hybrid DFT (HSE06) predicts that Na8MgIn6TiS16 (P2/m) has a magnetic moment of 0.0 μB/atom.